| crystal | space group | theory | elastic constant C33 [GPa] | elastic constant C44 [GPa] | Poisson's ratio (Hill average) |
|---|---|---|---|---|---|
| Pd2Si3 | No. 194 | AM05 | 279.7 | 39.74 | 0.409 |